First-principles data

PET-OMAD-S (machine-learned potential) run on Ba2O8Ti3Y in P4/mmm, #123, applied [001]–[100] shear of +1.5% finished: strain energy per atom = 0.848 meV per atom, stress in shear = 1.447 GPa
DFT-PBEsol run on CdSe2Zn in P63mc, #186, +3% biaxial (0001) strain at constant perpendicular cell length finished: hole effective mass (harmonic mean over directions) = 0.170 m0, strain energy per atom = 15.60 meV per atom, ⟨σ∥⟩ (tension positive) = 3.315 GPa